Simulation summary

crystal	space group	system	theory	resistivity's change with a tenth of the assumed scattering rate [%]	paramagnet's power factor at 600 K by DMFT [μW/(cm K²)]	paramagnet's electronic thermal conductivity at 600 K by DMFT [W/(m K)]
Fe₁₃Pt₃	#221	double counting: fixed, bands: r2scan, kelvin: 600	r²SCAN+DMFT at 600 K with a fixed double counting	9	0.0	17.9